Calculated properties

With MS2, we obtain for an atomically thin sheet of CuF₂ (copper(II) fluoride) (lattice fixed to that of AgF₂) a calculated electronic band gap of 1.25 eV.
Calculations on tetragonal intermetallic RuCoAl₂ [P4/mmm] with SCAN (remark: doubtful: it includes the strain energy of another functional's geometry) yield an E_f of -0.77 eV per atom.
With GGA-PBE, we obtain for hexagonal intermetallic Mn₆IrPd [P6̄m2] (uniaxial [0001] strain of +1.6%, laterally clamped) an avg. NN distance rNN of 2.432 Å, a minimum first-shell distance around Ir of 2.602 Å and a longest Ir–X distance (X = first-shell neighbor) of 2.614 Å.
Calculations on hexagonal ZrCo₆Ge₆ (zirconium cobalt germanide) [P6/mmm] with GGA-PBEsol yield an electronic density of states near the Fermi level (within about 0.4 eV) of 0.780 states/eV per atom.